DFT results

| crystal | case | method | remark | ΔE‡ from the separately adsorbed reactants [eV] |
|---|---|---|---|---|
| reaction Ru(dmbd)* + O* → Ru(CH3C(CH2)C(CH2)CH2)* + OH* on Ru(10-15) | dmbd: 2,3-dimethylbutadiene | rev-vdW-DF2 | this method missed its lab check | 1.42 |